r2SCAN meta-GGA gives Fe₄Sr₄O₁₁ [Cmmm] an E_f of -2.35 eV atom⁻¹.
HSE06 hybrid DFT predicts that MnFe2S4 [Pc] has an E_f of -0.75 eV atom⁻¹.
r2SCAN meta-GGA predicts that Ac2MgSiO6 [Fm-3m] has an E_f of -3.43 eV atom⁻¹.
r2SCAN+rVV10 predicts that NiBO₃ [Pmma] has an E_f of -1.73 eV atom⁻¹.
r2SCAN meta-GGA gives PbCs [P4₂/nmc] an E_f of -0.39 eV atom⁻¹.
r2SCAN meta-GGA gives FeMnCuK₂S₄ [P4₂22] an E_f of -1.04 eV atom⁻¹.
r2SCAN meta-GGA gives Tl3Bi2Mn2Cl13 [Cm] an E_f of -1.27 eV atom⁻¹.
r2SCAN meta-GGA gives GaVRu₂ [R3̄m] (spin polarization neglected) an E_f of -0.48 eV atom⁻¹.
r2SCAN meta-GGA gives LiRbF₂ [C2/c] an E_f of -3.02 eV atom⁻¹.
HSE06+D3 predicts that HfLaO₂N [P2₁2₁2₁] has an E_f of -3.04 eV atom⁻¹.
r2SCAN meta-GGA gives BiXeF₇ [P2₁/m] an E_f of -1.50 eV atom⁻¹.
HSE06+D3 predicts that AuAgS [Cmcm] has an E_f of -0.05 eV atom⁻¹.
r2SCAN meta-GGA gives NaMoO2 [R-3m] (no spin) an E_f of -1.81 eV atom⁻¹.
r2SCAN meta-GGA gives HfCe₂B₆C₃ [P6/mmm] an E_f of -0.66 eV atom⁻¹.
r2SCAN meta-GGA gives MnRuPt8 [P4/m] an E_f of -0.17 eV atom⁻¹.
r2SCAN meta-GGA predicts that NiTiGe [R3̄m] has an E_f of -0.57 eV atom⁻¹.
r2SCAN meta-GGA gives anti-Ruddlesden-Popper Ca₄Sb₂O an E_f of -1.86 eV atom⁻¹.
r2SCAN+rVV10 gives PdNiAs [P6̄2m] an E_f of -0.33 eV atom⁻¹.
r2SCAN meta-GGA gives ReCeB₂ [Pnma] an E_f of -0.49 eV atom⁻¹.
r2SCAN+rVV10 predicts that Cs₃BP₂ [C2/c] has an E_f of -0.59 eV atom⁻¹.
GGA-PBE gives CoNa₂RbO₄ [I4̄2m] an E_f of -1.25 eV atom⁻¹.
PBE0 predicts that La₂O₆S [C2/c] has an E_f of -2.86 eV atom⁻¹.
r2SCAN+rVV10 predicts that LaNa₃I₆ [C2] has an E_f of -1.56 eV atom⁻¹.
r2SCAN+U gives VThF₆ [Fm3̄m] an E_f of -3.82 eV atom⁻¹.